Calculated properties

| Crystal | Space group | Method | Result |
|---|---|---|---|
| TiAgAu4 | Pmmm | r2SCAN meta-GGA | mean Bader charge (Ti) 1.51 e; mean Bader charge (Ag) 0.24 e; mean Bader charge (Au) -0.44 e |
| KP7 | Pbcm, no. 57 | r2SCAN+rVV10 | mean Bader charge (K) 0.84 e; mean Bader charge (P) -0.12 e |
| NaGe3SbTe5 | R3m, no. 160 | r2SCAN+rVV10 | mean Bader charge (Na) 0.84 e; mean Bader charge (Ge) 0.44 e; mean Bader charge (Sb) 0.66 e; mean Bader charge (Te) -0.56 e |
| Sr2H3Br | P-3m1, no. 164 | r2SCAN meta-GGA | mean Bader charge (Sr) 1.51 e; mean Bader charge (H) -0.73 e; mean Bader charge (Br) -0.83 e |